amorphous multicomponent oxide with In, Ga and Zn cations in a mole ratio of 2:3:1, metal with a share of the trapped electrons at an O vacancy (charge 0) by r²SCAN ΔSCF (remark: not checked against measurements; a learned potential made the glass; some sites may ionize in a larger cell) → mean In 3d core-level binding-energy shift over 5 In sites (relative to the In mean in the defect-free film) -0.62 eV, minimum In 3d core-level shift (CLS) across 5 In sites, referenced to the mean In binding energy in the defect-free film -1.17 eV, In 3d core-level binding energy shift relative to the In average in the defect-free film (maximum over 5 sites where the atom is In) -0.14 eV, site-to-site variation (1σ) in the In 3d core-level shift across the 5 sites where the atom in question is In 0.43 eV
gaseous Sn(vinyl)2, name: divinyltin by ωB97M-V without VV10//ωB97X-D3(BJ) → electric dipole moment 0.38 D